{"compound": "C", "space_group": "Fd-3m", "system": "Ag on C's site, net spin 2 μB at charge +1 and 3 μB at charge 0", "method": "HISS", "remark": "the spin is unsure; this method missed its lab check", "transition level above valence band (+1/0) [eV]": 1.66, "transition level below conduction band (+1/0) [eV]": 4.36}
{"compound": "1L-WSe2", "system": "one impact of a neutral 35 eV Ar atom, incident along the normal, aimed at a point 0.1 Å from the middle of the widest gap between the top atoms, on a line that passes 1.81 Å from Se at the top and 1.94 Å from Se at the top, slab at 0 K", "method": "r²SCAN molecular dynamics", "remark": "one trajectory, not a mean", "closest approach of the projectile to any Se atom [Å]": 1.95, "closest approach of the projectile to any W atom [Å]": 1.96, "greatest recoil energy of any of the slab's Se atoms [eV]": 2.53, "greatest recoil energy of any of the slab's W atoms [eV]": 2.49}
{"compound": "gas-phase reaction WOCl4(NH3) → WOCl4 + NH3", "method": "ωB97M-V//PBE0-D3(BJ)", "remark": "this method missed its lab check", "Gibbs energy of reaction at 500 K and 1 bar [kJ/mol]": 25, "Gibbs energy of reaction at 700 K and 1 bar [kJ/mol]": -2}
{"compound": "amorphous SiO2 with a surface Si-CH3 density of 4.1 nm⁻²", "system": "O atom (in NO; bonded to N, and to Si of the surface) of reacted NO (turned into CH3NO (with CH3 from the slab, on Si)), coverage 0.69 per nm²", "method": "r²SCAN+rVV10", "remark": "one small patch, and a learned potential made the glass; other products may be lower", "bond length O-N [Å]": 1.39, "bond length O-Si (to the surface) [Å]": 1.67, "height above the adsorbate-free surface's top heavy atom [Å]": -0.4}
{"compound": "zinc-blende ZnSe", "space_group": "F-43m", "system": "In on Zn's site next to Li on Zn's site, charge 0, atom: In with 4 Se at 2.55 to 2.60 Å, part of the defect", "method": "PBEsol ΔSCF on r²SCAN geometries", "remark": "such values missed their lab check, which had only other elements", "core-level In 3d binding-energy shift (relative to In on Zn's site at charge +1) [eV]": -0.35}
{"compound": "zinc oxide (ZnO)", "system": "Li_Zn–V_Zn, charge -1, spin 1, about C1 symmetry", "method": "DD-PBE0 on HSE06 geometries", "net spin on all the Li atoms [electrons]": 0.00, "net spin on all the O atoms [electrons]": 1.97, "net spin on all the Zn atoms [electrons]": 0.03}
{"compound": "amorphous Ga-Zn-O with Ga:Zn = 1:2", "system": "Zn atom (bonded to 4 O at 1.95 to 2.11 Å), defect-free, quenched sample 5", "method": "HSE06 on r²SCAN geometries", "remark": "such values missed their lab check; a learned potential made the glass", "quadrupole coupling C_Q of ⁶⁷Zn [MHz]": 19.8}
{"compound": "aqueous Si-Ge scission with F⁻ as the etching species (SiF3-Ge(GeH3)3 cluster for SiGe)", "system": "3 further explicit waters, etchant at 1 mol/L, associative path", "method": "PBE0-D3(BJ)/SMD//B3LYP-D4", "remark": "this method missed its lab check; no saddle was found, so a constrained structure stands in for it", "Gibbs energy of the first transition state relative to the separated reactants (Si-F forms, 25 °C) [kJ/mol]": 36.8}
{"compound": "Mn replacing Ti at the Si-terminated 3C-SiC(111)/C54 TiSi2(001) coincidence interface", "system": "substituting for Ti 1.0 Å from the interface plane, one solute atom per 0.59 nm², matched at 3:7 surface cells, rotated by 10.7°, SiC strained by 1.6% and 1%, with a the shortest axis and c the longest", "method": "DFT (r2SCAN)", "remark": "not checked against measurements; an idealized interface, with no sites tried inside the SiC", "segregation energy from a substitutional site in bulk TiSi2 (negative if bound) [eV]": -0.31}
{"compound": "zinc-blende CdTe", "space_group": "F-43m", "system": "Ta on Cd's site", "method": "hybrid DFT (HSE06)", "remark": "a further charge may be stable", "lowest stable charge [e]": 0.00}
{"compound": "Ta2O5 with an amorphous structure", "system": "reaction Ta-O + H2S → Ta-SH + H-O of one molecule with one Ta-O bond, at one 1.9 Å bond picked as typical, with the attacked Ta bonded to 6 O, and the leaving O to 2 Ta at an angle of 141° to the bond", "method": "r²SCAN+rVV10", "remark": "barely checked against measurements; a learned potential made the glass; other bonds change too; probably about 0.2 eV too low, to judge by coupled cluster on molecules; the search is unsure in glasses with a metal; the attacked bond doesn't fully break", "transition-state energy (relative to the free gas and the empty glass) [eV]": 2.21, "activation barrier (from the molecule's lowest state beside the bond) [eV]": 0.54}
{"compound": "O + Al(C2H5)3 → OH + Al(CH3CH)(C2H5)2 (abstraction, gas phase)", "method": "transition-state theory with Eckart tunneling on ωB97M-V//ωB97X-D3(BJ)", "remark": "in ωB97M-V at 300 °C it's limited by collisions, so only an upper bound; overstated, as the saddle lies below the reactants; the pair may be trapped as a complex", "log10 of the rate constant in cm³ molecule⁻¹ s⁻¹ (100 °C, high-pressure limit)": -9.2, "log10 of the rate constant in cm³ molecule⁻¹ s⁻¹ (200 °C, high-pressure limit)": -9.2, "log10 of the rate constant in cm³ molecule⁻¹ s⁻¹ (300 °C, high-pressure limit)": -9.1, "log10 of the rate constant in cm³ molecule⁻¹ s⁻¹ (400 °C, high-pressure limit)": -9.1}
{"compound": "amorphous In-Ga-O with In:Ga = 1:1", "system": "O atom (bonded to 1 In and 2 Ga at 1.86 to 2.17 Å), defect-free, quenched sample 8", "method": "HSE06 on r²SCAN geometries", "remark": "such values missed their lab check; a learned potential made the glass", "quadrupole coupling C_Q of ¹⁷O [MHz]": 5.17}
{"compound": "hydroxylated α-Al2O3(0001) (15.3 bridging OH/nm²)", "system": "C atom (in a molecule with no bond to the surface; bonded to 3 H and Si; one of 2 alike) of intact adsorbed SiMe2(NMe2)2, coverage 0.73 per nm²", "method": "PBEsol ΔSCF on r²SCAN+rVV10 geometries", "remark": "its lab check passed, but had no case like this", "core-level C 1s binding energy (from the vacuum level of the adsorbate-free surface, calibrated to one measured line) [eV]": 288.96}
{"compound": "Ti3AlC(001)/a-HfO2/Ti3AlC(001) MIM structure", "system": "Ti atom (bonded to 1 C at 2.15 Å, 2 O at 2.22 to 2.28 Å and 2 Al at 2.93 to 3.14 Å; bonded to the added O; in the electrode's outer plane) at interstitial O (1.2 Å outside the electrode's outer plane) in a stack", "method": "PBEsol ΔSCF on r²SCAN geometries", "remark": "atoms' shifts narrowly missed their lab check; one small model of the interface; includes a wider rearrangement of the stack; the stack's own moments are left out", "core-level Ti 2p3/2 binding energy (from the Fermi level, calibrated to one measured line) [eV]": 454.97, "core-level Ti 2p binding-energy shift (relative to the mean line inside the electrode without the defect) [eV]": 0.35, "initial-state part of the Ti 2p shift (relative to the mean line inside the electrode without the defect) [eV]": 0.54, "final-state (screening) part of the Ti 2p shift (relative to the mean line inside the electrode without the defect) [eV]": -0.19}
{"compound": "amorphous In-Ga-O with In:Ga = 1:5", "system": "O atom (bonded to 1 In and 2 Ga; 3.75 Å from the defect) at an O vacancy with one H 3.0 Å away (charge -1; as H on metal; the missing O was bonded to 3 Ga; the metals nearest to the vacant site are Ga at 1.4 Å, Ga at 1.7 Å, Ga at 2.2 Å, Ga at 3.5 Å and Ga at 3.5 Å)", "method": "DFT (r2SCAN)", "remark": "not checked against measurements; a learned potential made the glass; metals trap two of the electrons, and in HSE06 such forms are almost never as stable as charge +1; includes a lasting rearrangement of the glass; without the cell's charged background, about 0.2 eV higher per unit of positive charge; with the core hole its sign may differ", "initial-state O 1s binding-energy shift (relative to its element's mean in the defect-free film) [eV]": 0.45, "initial-state O 1s binding-energy shift (relative to the same atom without the defect) [eV]": 0.49}
{"compound": "A-lanthana", "system": "Mg_La", "method": "DFT (r2SCAN)", "Bader charge of the Mg atom (defect charge +1) [e]": 1.75, "Bader charge of the Mg atom (defect charge -1) [e]": 1.74}
{"compound": "clean (110) face of TiO2 in the rutile structure", "system": "surface Ti atom (bonded to 5 O, and to N of the adsorbate; 0.7 Å below the adsorbate-free surface's top heavy atom) beside the adsorbed product of the step SiH3(NiPr2) → SiH3* + NiPr2*, coverage 0.87 per nm²", "method": "r²SCAN ΔSCF on r²SCAN+rVV10 geometries", "remark": "its lab check passed, but had no case like this; the product may have lower forms; less sure for a transition metal in a compound", "core-level Ti 2p3/2 binding-energy shift (relative to the substrate's own line) [eV]": -0.62, "initial-state part of the Ti 2p3/2 shift (relative to the substrate's own line) [eV]": -0.63, "final-state (screening) part of the Ti 2p3/2 shift (relative to the substrate's own line) [eV]": 0.01}
{"compound": "β-Si3N4(0001) surface terminated with 6.0 NH2 and 6.0 NH per nm²", "system": "band of the free N-H stretch of hydrogen-bonded NH2 bonded to Si (one mode per cell) at the reacting site after the step N-HfCl2(NH2)* + NH3 → N-HfCl(NH2)2* + HCl (earlier: HfCl4 binds at N-H and loses Cl as HCl, then NH3 replaces the grafted group's Cl with NH2, releasing HCl), 1.5 nm² cell", "method": "r²SCAN+rVV10", "remark": "not checked against measurements; the product may have lower forms", "infrared intensity (per cell, field normal to the surface) [km/mol]": 1.0}
{"compound": "the reaction Ni(CH2CHCH2)2* → Ni(CH2CHCH2)(CH2CCH2)* + H* on Ni-terminated δ-Ni2Si(100) (axes b < a < c) precovered with 8.6 SiCl per nm²", "system": "1.05 nm² cell", "method": "harmonic transition-state theory on optB88-vdW//rev-vdW-DF2", "remark": "the same calculation in rev-vdW-DF2 missed its lab check on clean surfaces' barriers; the surface itself rearranges; the layer rearranges into a lower form than its reference; an adsorbed state may be short-lived; the layer has a lower arrangement that the search missed; the layer rearranges into a higher form than its reference, and a lower one may exist; the barrier may be too low, as DFT didn't follow the whole path", "log10 of the backward rate constant in s⁻¹ (300 °C, per site at unit coverages)": -17.5}
{"compound": "monoclinic hafnia", "system": "Lu_Hf–Sn_Hf, charge +1, spin 1, about C1 symmetry, nucleus: Hf with 7 O at 2.01 to 2.34 Å, 3.77 Å from the atom with the most spin", "method": "PBEsol on HSE06 geometries", "remark": "the isotropic part lacks core polarization", "isotropic ¹⁷⁷Hf hyperfine coupling a [MHz]": -8.75, "axial ¹⁷⁷Hf hyperfine coupling b (A∥ = a + 2b) [MHz]": 0.75}
{"compound": "amorphous InGaZnO4 of low density (4.75 g/cm³)", "system": "O atom (bonded to 2 In and 1 Ga; 3.30 Å from the defect) (the lower in coupling of 2 such) at an O vacancy (charge 0; the missing O was bonded to 2 In and 1 Ga; nearest metals In at 1.5 Å, Ga at 1.7 Å, Zn at 2.5 Å, In at 2.7 Å and Ga at 3.0 Å)", "method": "HSE06 on r²SCAN geometries", "remark": "such values missed their lab check; a learned potential made the glass; includes a lasting rearrangement of the glass", "quadrupole coupling C_Q of ¹⁷O [MHz]": 4.58}
{"compound": "hydroxylated (-111) face of monoclinic-phase ZrO2 bearing 4.5 bridging OH groups per square nanometer", "system": "C atom (in C3H9NOZr; bonded to 3 H and N) of the adsorbed product of the step (O)2Zr(NEtMe)2* + H2O → (O)2Zr(NEtMe)(OH)* + HNEtMe (earlier: Zr(NEtMe)4 binds at O-H and loses NEtMe as HNEtMe, then the grafted group loses NEtMe as HNEtMe to another O-H), coverage 0.75 per nm²", "method": "r²SCAN+rVV10", "remark": "the product may have lower forms", "shortest bond length C-H [Å]": 1.09, "longest bond length C-H [Å]": 1.10, "bond length C-N [Å]": 1.45, "height above the adsorbate-free surface's top heavy atom [Å]": 3.8}
{"compound": "gallium nitride (GaN)", "system": "Pt_Ga, charge +2, spin 1/2, about Cs symmetry, nucleus: Pt with 4 N at 1.96 to 1.98 Å, part of the defect and with the most spin", "method": "hybrid DFT (HSE06)", "remark": "transition-metal guests' couplings missed their lab check; much of the isotropic part may be the PAW potential's error; the orbital term is left out, and may be large", "principal ¹⁹⁵Pt hyperfine value (smallest in size) [MHz]": -454, "principal ¹⁹⁵Pt hyperfine value (middle in size) [MHz]": -1017, "principal ¹⁹⁵Pt hyperfine value (largest in size) [MHz]": -1519, "core-polarization part of the isotropic ¹⁹⁵Pt hyperfine coupling [MHz]": -688}
{"compound": "glassy In2O3", "system": "O atom (bonded to 4 In; 3.15 Å from the defect) at interstitial H (charge -1; as H on metal; nearest metals In at 2.0 Å, In at 2.1 Å, In at 2.4 Å, In at 2.8 Å and In at 3.3 Å)", "method": "DFT (r2SCAN)", "remark": "such values missed their lab check; a learned potential made the glass; usually not the lowest form at this charge", "quadrupole coupling C_Q of ¹⁷O [MHz]": -2.55, "field-gradient asymmetry η": 0.32}
{"compound": "reaction Ti(N(CH3)2)2Cl2* → Ti(N(CH3)2)2Cl* + Cl* on Si-terminated C54-TiSi2(111) precovered with 7.3 CH3 per nm²", "system": "1.36 nm² cell", "method": "harmonic transition-state theory on r²SCAN+rVV10//rev-vdW-DF2", "remark": "the same calculation in rev-vdW-DF2 missed its lab check on clean surfaces' barriers; the layer has a lower arrangement that the search missed; the surface itself rearranges; counts from the reactant's rearranged layer; the top may be too high, as its layer is in a higher form than the reactant's; may include a further rebuilding of the surface; may be too fast, as any rise to the separated fragments isn't counted", "log10 of the reaction probability per collision from the gas (300 °C, if the layer doesn't block it)": -18.2}
{"compound": "[Al(CH3CH(CH2)CH3)2(acac)](ad) → [Al(CH3CH(CH2)CH3)(acac)](ad) + CH3CH(CH2)CH3(ad) on RuAl(110) (Al/Ru termination)", "system": "acac: acetylacetonate", "method": "harmonic transition-state theory on optB88-vdW//rev-vdW-DF2", "remark": "the same calculation in rev-vdW-DF2 missed its lab check on barriers", "log10 of the forward rate constant in s⁻¹ (200 °C)": 4.8, "log10 of the forward rate constant in s⁻¹ (300 °C)": 6.2, "log10 of the forward rate constant in s⁻¹ (400 °C)": 7.2, "log10 of the backward rate constant in s⁻¹ (300 °C, per site at unit coverages)": 1.9, "log10 of the reaction probability per collision from the gas (300 °C)": 0.0}
{"compound": "gaseous Ni(CO)2", "system": "name: dicarbonylnickel", "method": "PBE0-D3(BJ)//ωB97X-D3(BJ)", "remark": "the double hybrid and the other functionals disagree", "adiabatic electron affinity [eV]": 0.67}
{"compound": "Ni at the Rh(111)/TiN(001) coincidence interface", "system": "most stable site, one solute atom per 1.00 nm², matched at 16:11 surface cells, rotated by 4.3°, TiN strained by 2.4% and -0.8%", "method": "DFT (r2SCAN)", "remark": "an idealized interface, with no sites tried inside the TiN", "shortest Ni-Rh distance from the solute [Å]": 2.60, "Bader charge of the Ni solute [e]": 0.26, "Hirshfeld magnetic moment of the Ni solute [μB]": 0.80, "Voronoi volume of the Ni solute [Å³]": 13.3}
{"compound": "process H2O2 + W(O)2(OH)(NHW(O)2(OH)) → W(O)2(OH)(NH2) + W(O)2(OH)(OOH) in the aqueous phase", "system": "undissociated molecules at 1 mol/L in pure water, no explicit solvent", "method": "ωB97M-V/SMD//B3LYP-D4", "remark": "checked against only a few measurements", "Gibbs energy of reaction at 25 °C [kJ/mol]": -33.3, "electronic energy of reaction [kJ/mol]": -38.0}
{"compound": "bare (001)-oriented monoclinic WO3 surface", "system": "ordered monolayer of the phosphonic acid C11H23O3P (R-PO(OH)2 → RPO3H* + H*, R = undec-10-enyl, H* on a surface anion), 3.69 molecules per nm², 2 per cell", "method": "rev-vdW-DF2", "remark": "not checked against measurements; protons moved, so the layer isn't quite the equation's product", "reaction energy per molecule (from the uncoated surface and the gas, negative if favourable) [eV]": -2.69, "reaction energy per area (from the uncoated surface and the gas, negative if favourable) [eV/nm²]": -9.9}
{"compound": "amorphous Ga-Zn oxide (Ga:Zn = 1:5)", "system": "Zn atom (neighbours O at 1.89, 1.94, 1.97 and 2.22 Å; nearest metal Zn at 2.92 Å; 6.52 Å from the defect) at an O vacancy holding one H (charge 0; as H on metal; the missing O was bonded to 2 Ga and 1 Zn; nearest metals Ga at 1.7 Å, Zn at 2.0 Å, Ga at 2.9 Å, Zn at 3.0 Å and Zn at 3.3 Å)", "method": "LAK on r²SCAN geometries", "remark": "not checked against measurements; a learned potential made the glass; it may ionize in a larger cell; the isotropic part lacks core polarization; this form is never the stable one in HSE06", "isotropic ⁶⁷Zn hyperfine coupling [MHz]": 15.4, "principal ⁶⁷Zn hyperfine value (smallest in size) [MHz]": 14.7, "principal ⁶⁷Zn hyperfine value (middle in size) [MHz]": 15.2, "principal ⁶⁷Zn hyperfine value (largest in size) [MHz]": 16.3}